Computed values

* Cl/Si(100)-(2×1) at one Cl per dimer atom, reaction MoO2Cl2 → MoOCl* + O* + Cl* (in which further bonds part too, opening one of the surface's Si-Si bonds, with one of its O inserted into a bond of the surface), 1.18 nm² cell: HSE06-D3(BJ)//r²SCAN+rVV10 (remark: r2SCAN+rVV10 missed its lab check on barriers; a lower path may exist; a structure isn't fully relaxed; its electronic state is in doubt; other bonds change too; the saddle may be that of another motion) activation barrier relative to the adsorbed state 1.06 eV, apparent activation energy relative to the separated reactants 0.65 eV, largest E_a from a path minimum 1.56 eV
* IrCuB (space group Fdd2), r2SCAN structure, axes c < a < b: DFT-PBEsol ρλ along the a axis at constant λ 44.7 ×10⁻¹⁶ Ω m², ρ₀λ product along b (constant mean free path approximation) 36.0 ×10⁻¹⁶ Ω m², ρ₀λ product along c (constant mean free path approximation) 30.6 ×10⁻¹⁶ Ω m², ρ_0λ from the directionally averaged conductivity in the constant-mean-free-path approximation 36.2 ×10⁻¹⁶ Ω m²
* the gas-phase dissociative electron attachment e⁻ + AlMe2(OiPr) → AlMe(OiPr)⁻ + CH3: r²SCAN-D4//ωB97X-D3(BJ) (remark: not checked against measurements) E_th (thermochemical, 0 K) 2.26 eV
* gas-phase reaction CoF2 → CoF + F: PBE0-D3(BJ) ΔH_rxn at 298 K 521.8 kJ/mol, reaction entropy at 298 K and 1 bar 130 J/(mol K)
* OH-terminated amorphous SiO2 (4.1 OH nm⁻²), C atom (in C2F3O2; bonded to 2 O and C) of the adsorbed product of the step OH* + CF3COOH → O2CCF3* + H2O, coverage 0.69 per nm²: r²SCAN+rVV10 (remark: one small patch, and a learned potential made the glass; the surface is metastable, as it has a lower form; the product may have lower forms) minimum C–O bond length 1.20 angstrom, length of the longest carbon–oxygen bond 1.32 angstrom, C–C bond length 1.55 angstrom, height z (z = 0 at the top heavy atom of the adsorbate-free surface) -0.1 angstrom
* monoclinic ZrO2, point defect Au_i, in the lowest form on its migration path: DFT-PBEsol (remark: a rival form or path lies close; not checked against measurements) minimum eigenvalue of the elastic dipole tensor P(q = +3), electron chemical potential at the VBM (positive for a defect that expands the host) 8.3 eV, intermediate principal value of the elastic dipole tensor (positive = expansive) for charge state +3, Fermi level at the VBM 15.7 eV, elastic dipole tensor, max. principal value (q = +3, E_F at VBM, > 0 for expansion) 21.6 eV
* the reaction Mo(N(CH3)2)4* + O* → Mo(CH3NCH2)(N(CH3)2)3* + OH* on Mo(110) precovered with 4.6 O per nm², 1.75 nm² cell: harmonic transition-state theory on r²SCAN+rVV10//rev-vdW-DF2 (remark: the same calculation in rev-vdW-DF2 missed its lab check on clean surfaces' barriers; may be too fast, as any rise to the separated fragments isn't counted) log10(k_f/s⁻¹) at 200 °C, per site at unit coverages -0.7, log10(k_f/s⁻¹) at 300 °C, per site at unit coverages 1.6, log10(k_f/s⁻¹) at 400 °C, per site at unit coverages 3.3
* Fe (space group No. 229), substitutional Mn on the Fe site at the 1/2⟨111⟩ edge dislocation, Burgers vector 1/2⟨111⟩, line along ⟨112⟩, glide plane (110), one defect per 7.0 Å of line: RPBE (remark: functionals differ widely in iron) Hirshfeld magnetic moment of Mn at the dislocation core 3.31 Bohr magnetons
* the gas-phase reaction PbF4 → PbF3 + F: a collision-limit estimate on r²SCAN-D4//PBE0-D3(BJ) (remark: not checked against measurements) log10 of an upper bound on the high-pressure rate constant in s⁻¹ at 200 °C -14.4, log10 of an upper bound on the high-pressure rate constant in s⁻¹ at 300 °C -8.8, log10 of an upper bound on the high-pressure rate constant in s⁻¹ at 400 °C -4.8
* cyclo-CH2CH2CH2CH2CHCH adsorbed on Ir(211): rev-vdW-DF2 (remark: this method missed its lab check) E_ads (negative if bound) -2.09 eV, formation energy relative to CH4(g) and H2(g) 3.14 eV
* reaction Hf(N(CH3)2)4(NH)* → Hf(N(CH3)2)4* + NH* on Hf/N-terminated HfN(100): rev-vdW-DF2 (remark: the program warned about an electronic state) hafnium-nitrogen distance in the activated complex (bond being broken) 3.58 angstrom, ν_imag of the transition state (magnitude, slab frozen) 164 cm-1, q_Bader(ads) at the TS -1.57 e, change in forward activation energy on including zero-point energy -0.02 eV
* gaseous acetylacetone (enol) (Hacac), C atom (bonded to 3 H and C; C-C 1.50 Å), isolated molecule: PBEsol ΔSCF on r²SCAN+rVV10 geometries C 1s binding energy (referenced to the vacuum level, calibrated to one measured line) 290.88 eV, C 1s binding energy shift relative to C bonded to 4 H in gas-phase CH4 0.04 eV
* silicon-doped tetragonal-phase HfO2 (P42/nmc), doping level 6.25% of cation sites, clamped to the polar phase's (001) plane at 0% biaxial strain, in its own lowest orientation, one quasi-random Hf30Si2O64 cell: HSE06 on r²SCAN+rVV10 geometries (remark: the same calculation in r2SCAN+rVV10 missed its lab check; the tetragonal cell is distorted, and is tetragonal only on average) relative energy (polar Pca2_1 film = 0) -17.5 meV per formula unit
* amorphous indium gallium zinc oxide with an atomic ratio of In:Ga:Zn = 1:1:4, Zn atom (neighbours O at 1.85, 1.89 and 1.92 Å; nearest metal Zn at 2.77 Å; 2.44 Å from the defect) at an O vacancy (charge +2; the missing O was bonded to 1 In and 3 Zn; nearest metals Zn at 2.4 Å, Zn at 2.4 Å, Zn at 2.4 Å, In at 2.6 Å and Zn at 3.1 Å): r²SCAN ΔSCF (remark: not checked against measurements; a learned potential made the glass; includes a lasting rearrangement of the glass; without the cell's charged background, about 0.2 eV higher per unit of positive charge) XPS chemical shift ΔE_b of the Zn 2p level relative to its mean in the defect-free film 0.66 eV
* Mg (space group No. 139): r²SCAN + Boltzmann transport (remark: in this method it relaxed into a higher symmetry; the lattice has imaginary phonons at 295 K in one or more functionals) λ_a at 295 K, electron mean free path from (ρλ)_a/ρ_ph,a 24.8 nm, EMFP at 295 K, ∥ c (ρλ product / phonon-limited resistivity) 24.8 nm, λ_e along a (current-weighted, T = 295 K) 25.9 nm, current-weighted electron mean free path along the c axis at 295 K 25.9 nm
* amorphous Ga-Zn-O with Ga:Zn = 5:1, Ga atom (bonded to 4 O at 1.80 to 1.89 Å) (the higher in coupling of 2 such), defect-free, quenched sample 2: LAK on r²SCAN geometries (remark: such values missed their lab check; a learned potential made the glass) ⁷¹Ga C_Q -14.8 MHz
* initially bare Ni(100), after adsorbing 8.3 S per nm², 0.96 nm² cell: r²SCAN+rVV10 (remark: from a provisional projection) ⟨ICOHP⟩ of intact Ni–Ni back bonds, before modification, surface Ni sites taking up 2 added S -1.15 eV, mean ICOHP of remaining nickel–nickel back bonds after the modification at surface Ni attached to 2 added S -0.93 eV
* rutile TiO2 with 1 Ti replaced by Zr in a supercell of 8 formula units, (110) film clamped to the lattice of SnO2, space group Cm, the ideal rutile cell's axes a ≤ b: r²SCAN+rVV10 (remark: this method missed its lab check; functionals give different space groups; for one orientation of the dopants; the cell is polar, so this may be a frozen ferroelectric's response; r2SCAN+rVV10 missed a lab check of how strain shifts anatase's soft mode; undoped rutile TiO2 comes out much too soft) ω_soft (E ∥ a) 48 cm-1, soft-mode frequency along the b axis 48 cm-1, soft phonon frequency for polarization along c 104 cm-1, soft-mode dielectric strength normalised to the sum over all polar phonons (E ∥ a) 0.22, b-axis soft-mode contribution normalized to the b-axis ionic dielectric constant 0.22, Δε_soft/ε_ion along c 0.14
* antipolar orthorhombic (Pbca) Hf0.5Zr0.5O2 with N on 3.12% of the anion sites and compensating vacancies on 1.56% of the O sites, stress-free, one quasi-random Hf16Zr16O61N2 cell: r²SCAN+rVV10 (remark: not checked against measurements) shortest cell edge in the pseudocubic setting 5.019 angstrom, intermediate pseudocubic lattice parameter 5.086 angstrom, longest cell edge in the pseudocubic setting 5.237 angstrom
* amorphous In-Zn-O with In:Zn = 1:1, O atom (bonded to 1 In and 3 Zn; 3.96 Å from the defect) at an O vacancy holding one H (charge -1; as H on metal; the missing O was bonded to 2 In and 1 Zn; nearest metals In at 1.9 Å, Zn at 2.1 Å, In at 2.2 Å, In at 3.2 Å and Zn at 3.6 Å): DFT-r2SCAN (remark: such values missed their lab check; a learned potential made the glass; the structure isn't a minimum in HSE06; it may ionize in a larger cell; metals trap two of the electrons, and in HSE06 such forms are almost never as stable as charge +1) nuclear quadrupole coupling constant C_Q of ¹⁷O -1.75 MHz, η (EFG) 0.51
* gaseous Zn(CH2tBu)Cl, name: chloro(neopentyl)zinc: PBE0-D3(BJ)//ωB97X-D3(BJ) VIE 9.76 eV
* InGaZnO4 (space group No. 10), point defect N_O, Ga and Zn ordered in rows, charge 0, spin 1/2, on the O site with 2 Ga and 2 Zn at a mean 2.03 Å, about Cs symmetry, nucleus: Ga with 4 O at 1.87 to 2.20 Å and 1 N at 1.92 Å, 1.92 Å from the atom with the most spin, mean of 2 alike: PBEsol on HSE06 geometries (remark: the sign means little, as η is near 1) ⁶⁹Ga quadrupolar coupling constant C_Q 18.1 MHz
* bare Ru(0001), surface Ru atom (bonded to 2 H and 9 Ru; 0.1 Å above the adsorbate-free surface's top heavy atom) beside intact adsorbed H2, coverage 0.99 per nm²: r²SCAN ΔSCF on r²SCAN+rVV10 geometries (remark: partly dissociated, with a bond stretched by over 18%; at best metastable, as a reacted form is lower) Ru 3d5/2 XPS peak position on a Fermi-referenced binding-energy scale calibrated with one measured line 279.80 eV, Ru 3d5/2 relative binding energy (substrate line set to zero) -0.20 eV, Ru 3d5/2 CLS in the initial-state approximation, relative to the substrate peak -0.28 eV, screening component of the substrate-referenced ruthenium 3d5/2 binding-energy shift 0.08 eV
* bilayer PtS2 stacked AbC AcB with one layer rotated in plane by 180°, at -2% biaxial strain, sites lettered from the bottom, anions in capitals: rev-vdW-DF2 with spin-orbit coupling (remark: not checked against measurements) ΔV (electrostatic potential averaged over atomic sites, top layer − bottom layer) 95.0 mV
* transition-state structure for O diffusing into CoSi(100) (Co/Si termination), 1.3 O atoms/nm², between its most stable site on the surface and that up to 2.15 Å deep: rev-vdW-DF2 O local-mode frequency, lower of two normal to the migration path, host frozen 517 cm-1, frequency ν of the stiffer of the two O vibrations perpendicular to the diffusion path, host held fixed 742 cm-1
* ZrF4 in the amorphous phase, reaction Zr* + 4 F* + HCl(g) → Zr vacancy + ZrF3Cl(g) + HF(g) at a top Zr atom (originally bonded to 6 F), 1.39 nm² cell: HSE06-D3(BJ)//r²SCAN+rVV10 (remark: r2SCAN+rVV10 missed its lab check on which materials etch; one site of one small amorphous model) overall ΔE per removed atom 2.88 eV
* the gas-phase dissociative electron attachment e⁻ + CF3COOH → CF3⁻ + HOCO, parent molecule: trifluoroacetic acid: CCSD(T)//ωB97X-D3(BJ) (remark: not checked against measurements) E_th (thermochemical, 0 K) 2.13 eV
* interface model of orthorhombic Hf0.5Zr0.5O2(100) on a-Al2O3, O atom (bonded to 3 Al at 1.73 to 1.95 Å; 4.5 Å into the amorphous Al2O3 from the interface) in a stack: r²SCAN ΔSCF on HSE06 geometries (remark: atoms' shifts narrowly missed their lab check; one small model of the interface; the alloy is an ordered stand-in; includes this model's interface dipole) O 1s photoelectron peak shift in binding energy, zeroed at the mean line within the orthorhombic Hf0.5Zr0.5O2 film 0.84 eV
* a Ga dangling bond (backed by three As) near the interface of HfO2 on GaAs(110), 1.0 Å into the GaAs from interface 2, the lower (110) face of GaAs against HfO2, total charge 0, reaction: Ga• + HF → Ga-F + H: DFT-r2SCAN (remark: one path at one site in one model; the released atom ends up bonded, not free; not checked against measurements) initial-state energy relative to the isolated neutral dangling bond and gas-phase HF 0.08 eV, energy of the final state with respect to the neutral dangling bond plus free HF -0.87 eV, ΔE(∞), reactants and products each at infinite separation 0.44 eV
* zinc blende AlN with B on 12.5% of the cation sites, stress-free, one quasi-random Al42B6N48 cell: HSE06 on r²SCAN+rVV10 geometries (remark: not checked against measurements) E − E_wz 43.0 meV per formula unit
* HCl adsorbed at the bare (110) facet of GaP, coverage 0.80 per nm², reacted: split into Cl (on Ga) and H (on P), 1 Cl-H bond opened: rev-vdW-DF2//r²SCAN+rVV10 (remark: the same calculation in r2SCAN+rVV10 missed its lab check; other products may be lower) reactive adsorption energy from the gas (negative if exothermic) -1.25 eV
* perovskite-type SrTiO3 in which sodium replaces 1 of the strontium atoms and fluorine replaces 1 of the oxygen atoms in 4 formula units, lowest arrangement found, stress-free, space group Cm: r²SCAN+rVV10 (remark: not checked against measurements) avg. bond distance for Sr 2.697 angstrom, min. Sr bond length 2.550 angstrom, Sr effective coordination number 10.8, max. Sr displacement from ideal site 0.20 angstrom, avg. bond distance for Na 2.685 angstrom, min. Na bond length 2.478 angstrom